Within r2SCAN+D3(BJ), TiMo2S8 [P-3m1] is found to have a V/N of 23.5 Å³ per atom.
ReSSe [Pm] was studied in rev-vdW-DF2, where its V/N equals 19.2 Å³ per atom.
Within vdW-DF-C09, Li2SiTe3 [Imm2] is found to have a bulk modulus of 29 GPa.
Ta5VCo10 [Immm] was studied in r2SCAN (remark: doubtful: it relaxed to a cell whose proportions differ from the given one's by over 8%), where its magnetic moment per atom equals 0.57 μB/atom.